Relaxed structures from a DFT study of Ru(acac)2(CO)2 adsorbed on Ru(10-15) precovered with 1.2 acac per nm²

They can include metastable forms and reference structures, such as a clean host or a free molecule. Learned potentials proposed many of the starting structures, and made any amorphous part.

A slab (C22H28O10Ru101), relaxed in rev-vdW-DF2 with the first 50 atoms held:
161
Lattice="14.2115 0 0 -6.4626 11.9131 0 0 0 27.5" pbc="T T F"
Ru 7.378 0.919 6
Ru 6.086 3.301 6
Ru 4.793 5.684 6
Ru 3.501 8.067 6
Ru 2.208 10.449 6
Ru 0.273 0.148 6.134
Ru -1.02 2.53 6.134
Ru -2.312 4.913 6.134
Ru -3.605 7.296 6.134
Ru -4.897 9.678 6.134
Ru 4.793 1.058 6.803
Ru 3.501 3.441 6.803
Ru 2.208 5.824 6.803
Ru 0.916 8.206 6.803
Ru -0.377 10.589 6.803
Ru 11.899 0.287 6.937
Ru 10.607 2.67 6.937
Ru 9.314 5.053 6.937
Ru 8.022 7.435 6.937
Ru 6.729 9.818 6.937
Ru 2.208 1.198 7.607
Ru 0.916 3.581 7.607
Ru -0.377 5.963 7.607
Ru -1.669 8.346 7.607
Ru -2.962 10.729 7.607
Ru 9.314 0.427 7.741
Ru 8.022 2.81 7.741
Ru 6.729 5.192 7.741
Ru 5.437 7.575 7.741
Ru 4.144 9.957 7.741
Ru -0.377 1.338 8.41
Ru -1.669 3.72 8.41
Ru -2.962 6.103 8.41
Ru -4.254 8.485 8.41
Ru -5.547 10.868 8.41
Ru 6.729 0.567 8.544
Ru 5.437 2.949 8.544
Ru 4.144 5.332 8.544
Ru 2.852 7.714 8.544
Ru 1.559 10.097 8.544
Ru 11.25 1.477 9.214
Ru 9.957 3.86 9.214
Ru 8.665 6.242 9.214
Ru 7.372 8.625 9.214
Ru 6.08 11.008 9.214
Ru 4.144 0.706 9.348
Ru 2.852 3.089 9.348
Ru 1.559 5.471 9.348
Ru 0.267 7.854 9.348
Ru -1.026 10.237 9.348
Ru 8.661 1.619 10.024
Ru 7.384 4.006 10.033
Ru 6.091 6.381 10.008
Ru 4.788 8.767 10.006
Ru 3.498 11.153 10.025
Ru 1.563 0.856 10.123
Ru 0.269 3.234 10.112
Ru -1.008 5.609 10.111
Ru -2.309 8.005 10.106
Ru -3.603 10.369 10.14
Ru 6.09 1.757 10.777
Ru 4.79 4.139 10.786
Ru 3.502 6.516 10.783
Ru 2.198 8.922 10.79
Ru 0.91 11.28 10.819
Ru 13.177 0.977 10.946
Ru 11.887 3.365 10.94
Ru 10.582 5.751 10.929
Ru 9.312 8.122 10.943
Ru 7.991 10.528 10.919
Ru 3.463 1.879 11.616
Ru 2.175 4.263 11.636
Ru 0.904 6.661 11.609
Ru -0.402 9.063 11.625
Ru -1.704 11.412 11.632
Ru 10.579 1.131 11.7
Ru 9.298 3.508 11.74
Ru 8.011 5.887 11.739
Ru 6.693 8.26 11.744
Ru 5.428 10.646 11.684
Ru 0.858 2.029 12.322
Ru -0.401 4.384 12.334
Ru -1.68 6.791 12.296
Ru -4.327 11.6 12.327
Ru 7.951 1.221 12.481
Ru 6.678 3.618 12.527
Ru 5.381 6.04 12.453
Ru 4.077 8.355 12.473
Ru -3.024 9.229 12.453
Ru 2.855 10.78 12.53
Ru 12.599 2.212 13.125
Ru 11.281 4.593 13.136
Ru 9.959 6.906 13.142
Ru 8.589 9.352 13.072
Ru 5.388 1.386 13.239
Ru 2.875 6.192 13.205
Ru 7.374 11.748 13.158
Ru 4.084 3.832 13.284
Ru 1.552 8.494 13.3
Ru 0.277 10.916 13.326
O -0.943 6.947 14.249
C -3.506 9.45 14.399
O 3.975 11.211 14.388
O 6.992 4.14 14.571
H 4.325 8.597 14.639
C -0.946 5.69 14.699
H 0.528 4.088 14.836
H 1.204 5.742 14.84
C 5.054 10.662 14.778
O -4.632 9.8 14.869
O 11.998 1.757 14.962
C 6.296 11.355 15.046
C -2.139 5.042 15.148
O -3.596 6.994 15.142
H 6.065 8.765 15.081
O -0.71 10.25 15.067
C 12.963 0.863 15.198
H 2.868 1.175 15.23
O 5.469 1.719 15.182
C 4.467 2.618 15.212
C 6.022 4.645 15.231
C 0.363 5.117 15.191
C 5.071 9.215 15.193
C 10.787 5.648 15.262
Ru -2.034 8.6 15.322
C 0.624 10.343 15.346
C 4.731 4.038 15.378
H 6.943 6.587 15.371
C 1.441 9.103 15.414
H -2.005 4.077 15.644
H 8.742 5.077 15.605
H 2.491 9.358 15.606
H 7.022 10.745 15.596
H 2.359 2.83 15.673
C 3.164 2.09 15.763
H 0.175 2.304 15.948
H 4.008 4.599 15.978
C 6.29 5.933 15.968
H 6.882 0.435 16.145
H 9.927 3.851 16.077
C 9.729 4.932 16.052
H 2.091 11.701 16.145
H 0.676 0.603 16.181
C -0.178 1.292 16.174
H 5.358 6.456 16.218
H 0.353 5.11 16.294
C 0.992 8.057 16.32
H 4.77 9.16 16.258
C 1.03 11.451 16.292
H 2.92 7.072 16.403
O -0.206 7.791 16.582
H 3.303 1.837 16.83
C -2.693 9.396 16.815
H 6.814 5.698 16.91
H 9.724 5.327 17.084
C 2.074 7.303 17.069
H -0.623 1.305 17.186
H 0.897 11.1 17.334
H 1.682 6.384 17.519
O -3.117 9.893 17.779
H 2.451 7.95 17.878

A slab (C22H28O10Ru101), relaxed in rev-vdW-DF2 with the first 50 atoms held:
161
Lattice="14.2115 0 0 -6.4626 11.9131 0 0 0 32.5" pbc="T T F"
Ru 7.378 0.919 6
Ru 6.086 3.301 6
Ru 4.793 5.684 6
Ru 3.501 8.067 6
Ru 2.208 10.449 6
Ru 0.273 0.148 6.134
Ru -1.02 2.53 6.134
Ru -2.312 4.913 6.134
Ru -3.605 7.296 6.134
Ru -4.897 9.678 6.134
Ru 4.793 1.058 6.803
Ru 3.501 3.441 6.803
Ru 2.208 5.824 6.803
Ru 0.916 8.206 6.803
Ru -0.377 10.589 6.803
Ru 11.899 0.287 6.937
Ru 10.607 2.67 6.937
Ru 9.314 5.053 6.937
Ru 8.022 7.435 6.937
Ru 6.729 9.818 6.937
Ru 2.208 1.198 7.607
Ru 0.916 3.581 7.607
Ru -0.377 5.963 7.607
Ru -1.669 8.346 7.607
Ru -2.962 10.729 7.607
Ru 9.314 0.427 7.741
Ru 8.022 2.81 7.741
Ru 6.729 5.192 7.741
Ru 5.437 7.575 7.741
Ru 4.144 9.957 7.741
Ru -0.377 1.338 8.411
Ru -1.669 3.72 8.411
Ru -2.962 6.103 8.411
Ru -4.254 8.485 8.411
Ru -5.547 10.868 8.411
Ru 6.729 0.567 8.544
Ru 5.437 2.949 8.544
Ru 4.144 5.332 8.544
Ru 2.852 7.714 8.544
Ru 1.559 10.097 8.544
Ru 11.25 1.477 9.214
Ru 9.957 3.86 9.214
Ru 8.665 6.242 9.214
Ru 7.372 8.625 9.214
Ru 6.08 11.008 9.214
Ru 4.144 0.706 9.348
Ru 2.852 3.089 9.348
Ru 1.559 5.471 9.348
Ru 0.267 7.854 9.348
Ru -1.026 10.237 9.348
Ru 8.673 1.623 10.027
Ru 7.374 4.003 10.022
Ru 6.089 6.386 10.012
Ru 4.794 8.766 10.02
Ru 3.509 11.153 10.024
Ru 1.57 0.85 10.121
Ru 0.274 3.232 10.121
Ru -1.015 5.614 10.118
Ru -2.304 7.998 10.118
Ru -3.601 10.379 10.116
Ru 6.07 1.756 10.772
Ru 4.789 4.134 10.796
Ru 3.493 6.522 10.792
Ru 2.203 8.904 10.779
Ru 0.913 11.288 10.768
Ru 13.17 0.972 10.935
Ru 11.876 3.368 10.944
Ru 8.011 10.503 10.944
Ru 10.594 5.755 10.952
Ru 9.304 8.123 10.955
Ru -0.394 9.034 11.643
Ru -1.697 11.427 11.628
Ru 3.491 1.883 11.667
Ru 9.282 3.494 11.729
Ru 2.176 4.265 11.655
Ru 8.002 5.887 11.709
Ru 0.895 6.66 11.661
Ru 6.707 8.263 11.723
Ru 5.41 10.639 11.749
Ru 10.571 1.11 11.752
Ru 0.865 2.016 12.338
Ru -0.436 4.398 12.34
Ru -1.687 6.799 12.327
Ru -2.983 9.172 12.323
Ru -4.301 11.533 12.336
Ru 7.961 1.257 12.465
Ru 6.655 3.587 12.491
Ru 5.39 6.005 12.472
Ru 4.074 8.379 12.479
Ru 2.85 10.774 12.457
Ru 12.582 2.185 13.086
Ru 11.298 4.585 13.118
Ru 8.713 9.36 13.119
Ru 7.41 11.737 13.088
Ru 4.179 3.848 13.228
Ru 2.916 6.175 13.226
Ru 10.028 6.976 13.155
Ru 5.439 1.427 13.329
Ru 1.553 8.54 13.306
Ru 0.311 10.947 13.277
O 10.208 5.472 14.747
O 8.859 7.948 14.74
H 6.185 8.217 15.108
H -2.491 10.354 15.074
O 5.317 0.737 15.17
H 9.071 3.067 15.176
C -0.612 11.396 15.186
O 1.407 8.965 15.314
C 0.829 11.337 15.379
H 3.528 11.444 15.414
H 7.769 0.395 15.545
H -1.098 9.314 15.541
C 1.723 10.227 15.457
C 9.267 5.135 15.583
C 8.054 7.339 15.563
C -1.55 10.309 15.645
H 3.798 9.688 15.662
C 3.137 10.532 15.891
C 9.286 3.716 16.049
C 8.26 6.02 15.994
C 6.849 8.11 15.99
H 7.135 9.127 16.301
H 10.289 3.445 16.415
H 7.53 5.624 16.7
H -1.791 10.476 16.712
H 8.54 3.53 16.832
H 6.299 7.608 16.795
H 3.127 10.706 16.983
H 7.286 1.658 17.684
H 6.219 0.291 18.005
H 3.943 8.096 18.193
H 5.015 9.534 18.334
C 6.528 1.278 18.384
H 5.658 1.945 18.379
C 4.433 8.788 18.89
H 2.029 7.911 19.521
H 5.137 8.215 19.514
O 8.213 0.418 19.776
C 7.133 1.11 19.753
C 3.435 9.48 19.788
C 2.206 8.851 20.041
O 3.851 10.596 20.262
H -0.041 7.558 20.458
H 5.581 2.241 20.66
H -0.931 9.087 20.739
C 6.491 1.68 20.863
C 1.189 9.296 20.903
C -0.068 8.479 21.05
O 11.187 2.118 21.309
C 10.423 1.255 21.401
Ru 2.724 11.778 21.523
O 1.213 10.365 21.606
H -0.219 8.229 22.11
C 6.88 1.589 22.211
O 7.902 0.977 22.681
H 5.152 2.744 22.846
C 3.597 11.132 23.041
C 6.045 2.269 23.265
H 6.653 3.029 23.777
H 5.747 1.531 24.023
O 4.138 10.727 23.978
